Calculated properties

formula; space group; method; calculated band-gap energy [eV]; experiment
ZrO₂ (zirconium(IV) oxide); C2/m; HSE06 hybrid DFT; 6.08; ZrO2 (phase not stated): band gap 5.8 eV (gate oxide)
InZn₂AgSe₄; P3m1; HSEsol; 1.27; -